Simulation summary

Crystal & Space group & Theory & Remark & Result \\
\hline
UAu2 & P6/mmm & r²SCAN & - & abs. cross section per particle volume (small sphere in water, 400–700 nm) 16 μm²/μm³; abs. cross section per particle volume (small sphere in water, 700–1350 nm) 4.3 μm²/μm³ \\
Fe₄CuZn₅ & P4/mmm & r²SCAN & - & electric field gradient (EFG) Vzz at copper nuclei 1.44 ×10²¹ V/m²; (Vxx − Vyy)/Vzz at the Cu site 0.00; unsigned quadrupole coupling constant (QCC) of Cu 7.64 MHz; highest zero-field quadrupole resonance frequency of the Cu nuclei 3.82 MHz \\
In₂Sn₃Bi₂ & Pnnm & r2SCAN+rVV10 & - & CIELAB lightness 93; a* 0.00; b* 1; colour coordinate C* (CIELAB) 1 \\
TaRhPt2 & P4/mmm & r²SCAN & - & density of states at the Fermi level with spin-orbit coupling 0.22 per eV per atom; cohesive energy with SOC 6.48 eV per atom \\
C₄H₁₀CaN₈O₆ & P-1 & r2SCAN+rVV10 & - & bulk modulus B0 33 GPa \\
Co2Ni13 & P-1 & r²SCAN & - & elastic constant C11 394 GPa; elastic constant C12 118 GPa; elastic constant C13 149 GPa; elastic constant C22 421 GPa; elastic constant C23 120 GPa; elastic constant C33 389 GPa \\
Cs2LiEuI6 & Fm-3m & r2SCAN+rVV10 & - & 5p orbital population per Cs atom (occupied states) 6.0; normalized first moment of the occupied Cs 5p projected density of states about EF -7.49 eV; 5d orbital population per Eu atom (occupied states) 1.8; 4f orbital population per Eu atom (occupied states) 6.5; normalized first moment of the occupied Eu 4f projected density of states about EF -0.87 eV; 5p orbital population per I atom (occupied states) 5.5 \\
ScHfAs₂ & R-3m & r²SCAN & - & resistivity–mean free path product along the worst axis 15.2 ×10⁻¹⁶ Ω m² \\
Ca3MnNb3N8 & R-3m & r²SCAN & - & Ca-3d N(EF) per eV per Ca atom 0.13; Mn-3d N(EF) per eV per Mn atom 0.16; Nb-4d N(EF) per eV per Nb atom 0.42; N-2p N(EF) per eV per N atom 0.069 \\
C₂H₇N₃S & P2₁/c & r2SCAN+rVV10 & - & 2p orbital population per C atom (occupied states) 2.5; C 2p-band center vs. VBM (occupied states) -5.53 eV; 1s orbital population per H atom (occupied states) 0.5; H 1s-band center vs. VBM (occupied states) -6.42 eV; 2p orbital population per N atom (occupied states) 3.6; N 2p-band center vs. VBM (occupied states) -5.28 eV \\
Sn4Sb2P & R-3m & r2SCAN+rVV10 & - & abs. cross section per particle volume (small sphere in water, 400–700 nm) 6.5 μm²/μm³; abs. cross section per particle volume (small sphere in water, 700–1350 nm) 1.6 μm²/μm³ \\
Bi₃CoO₆ & Cmc2₁ & r2SCAN+U & - & electric field gradient (EFG) Vzz at cobalt nuclei -8.25 ×10²¹ V/m²; (Vxx − Vyy)/Vzz at the Co site 0.30; unsigned quadrupole coupling constant (QCC) of Co 83.7 MHz; highest zero-field quadrupole resonance frequency of the Co nuclei 17.8 MHz \\
BaCa₂MgIn₄ & R-3m & r²SCAN & - & Ba-5d N(EF) per eV per Ba atom 0.70; Ca-3d N(EF) per eV per Ca atom 0.22; In-5s N(EF) per eV per In atom 0.050; In-5p N(EF) per eV per In atom 0.26 \\
ZnP & P-1 & r²SCAN & - & optical dielectric constant (real part, 633 nm) 15; imaginary part of the dielectric function at 633 nm 5.2 \\
C12H16FeN2O8 & C2/m & r2SCAN+rVV10 & - & bulk-to-shear modulus ratio 2.96; longitudinal sound velocity 4.06 km/s; speed of sound (transverse waves) 1.96 km/s; mean acoustic wave velocity 2.20 km/s; Debye temperature (ΘD) 317 K; κL,min 1.0 W/m·K \\
LaCu2Zn10 & Fmmm & r²SCAN & - & optical dielectric constant (real part, 633 nm) -12; imaginary part of the dielectric function at 633 nm 32 \\
BaP₁₀ & Cmc2₁ & r²SCAN & - & dE_g/dP -108 meV/GPa; computed band gap volume deformation potential 2.78 eV; computed direct-gap volume deformation potential aV -0.30 eV; bulk modulus B 25.8 GPa \\
GaTaO4 & C2/m & r2SCAN shifted to the HSE06 gap & - & 589 nm refractive index along an indicatrix axis inclined at 9° to a 1.94; index of refraction for b-polarized light (589 nm) 1.97; refractive index at 589 nm approximately along c* 2.01 \\
YCuOS & P4/nmm & r2SCAN shifted to the HSE06 gap & - & ordinary index no at 589 nm (E ⊥ c) 2.65; index of refraction along c at a wavelength of 589 nm 2.51 \\
CrAl & P4/nmm & r²SCAN & With all its spins parallel, the crystal lies 138 meV per spin above this order in r2SCAN, which is far less than in the model. So its spins don't follow the model, and none of these values can be relied on & TN 1520 K; magnetic transition temperature (MFA) 2360 K; Weiss constant θ -2870 K; magnon energy bandwidth 647 meV; spin-wave velocity vsw (maximum) 180 km/s; velocity of the slowest spin waves 140 km/s \\
UBr₄F & I4/m & r2SCAN+rVV10 & - & distance to the convex hull 9 meV atom⁻¹; crystal binding energy relative to isolated atoms 4.02 eV per atom; volumetric mass density 5.00 g/cm3; heat of formation with spin-orbit effects included -1.903 eV per atom \\
FeIrAl₂ & Fm-3m & r²SCAN & - & volume scaling exponent of the magnetic moment 5.12; bulk modulus B 186 GPa \\
C11H11NO3S2 & P-1 & r2SCAN+rVV10 & - & valence-band separation Ev1 − Ev2 0.00 eV \\
CaPtGe₂Si & I4mm & r²SCAN & - & average volume per atom 19.0 Å^3/atom \\